Calculated properties

CdHg4SSe4 (Imm2), neutral Se vacancy (site 2 of 4), 30-atom cell by SCAN0 -> calculated widest DOS gap near the Fermi level EF 1.693 eV, calculated energy of the lowest unoccupied state relative to the highest occupied state 1.693 eV
Zr₂Ti₂CrN₅ (I4/mmm), neutral V_Zr defect, 50-atom supercell, referenced to the pure elements by GGA-PBEsol -> formation enthalpy 4.1 eV
Y₂AuAg₃(110) slab (P4mm), 7.8 Å thick film by r²SCAN -> surface energy per unit area 1.0 J/m2
TaNb₂O₆ (P4₂/mnm) by GGA-PBEsol -> bulk modulus K 246 GPa
WRuCuNi (Pmmm) by HSEsol -> calculated band gap 0.0 eV
ordered CdSe₀.₅Te₀.₅(100) slab (P4/nmm), 8.3 Å thick film by LDA -> ionization potential (IP) 5.0 eV
HgGeO₃ (R3̄c) by TM -> V/N 11 Å^3/atom
Ti₂CrCo (P4/mmm) by MACE-MPA-0 (machine-learned potential) -> V/N 13 Å^3/atom